First-principles data

When a polar o-phase (Pca21) ZrO2 (100) film with 6 layers of metal ions and vacuum on both sides (polarization along c, HCl adsorbed on both sides, 1 per side per 26 Å² surface cell) is calculated with LDA on r²SCAN+rVV10 geometries (remark: not checked against measurements; sensitive to the arrangement of H), the magnitude of the vacuum potential step across the slab is 0.00 eV.
We ran LDA on r²SCAN+rVV10 geometries on an isolated slab with 6 metal-atom layers built from bulk P21/c HfO2 in the (010) orientation (NH3 uptake: 2 per 26 Å² per face) (remark: not checked against measurements; sensitive to the arrangement of H) and found that its magnitude of the vacuum potential step across the slab is 0.01 eV.